At the r²SCAN on HSE06 geometries level, an Au dopant on a Si site in 4H-silicon carbide [No. 186] (4H polytype, charge -2, spin 1/2, on the hexagonal site of Si, about Cs symmetry, nucleus: C with 4 Si at 1.87 to 1.90 Å, 4.76 Å from the atom with the most spin, mean of 2 alike) (remark: in a test radical the isotropic part was over 25% off the all-electron value) shows an A_iso(¹³C) of 17.8 MHz and a b(¹³C) (where A∥ = a + 2b) of 5.44 MHz.